Calculated properties

K3Hg2Cl2F5 in I4/mmm | HSE06 | calculated band gap: 3.02 eV
Ag$_3$Mn$_2$Br$_8$ (silver manganese bromide) in C2/m, No. 12 | HSE06 | calculated band gap: 0.00 eV
Y$_4$SbPSe$_2$ in P2/m, No. 10 | r²SCAN+rVV10 | calculated band gap: 0.00 eV
intermetallic La$_{12}$MgCu$_5$ in Immm, No. 71 | r²SCAN | calculated band gap: 0.00 eV
C8H12CdN8O4 in P21/c | HSE06 | calculated band gap: 4.03 eV
Ni$_7$Ge$_2$Si in I4/mmm, No. 139 | HSE06 | calculated band gap: 0.00 eV
KSb2(PO4)(SO4)2 in P-1 | HSE06 | calculated band gap: 5.62 eV
SrMgBiF in P4/nmm | HSE06 | calculated band gap: 1.35 eV
RbCrSnSe$_4$ (rubidium chromium tin selenide) in Pm, No. 6 | HSE06 | calculated band gap: 1.12 eV
Sr2PdSn2O8 in C2/m | HSE06 | calculated band gap: 3.83 eV
V4Si4O13 in P-1 | r²SCAN+U | calculated band gap: 0.15 eV
BrIORb₄ in Cmcm | r²SCAN+rVV10 | calculated band gap: 1.01 eV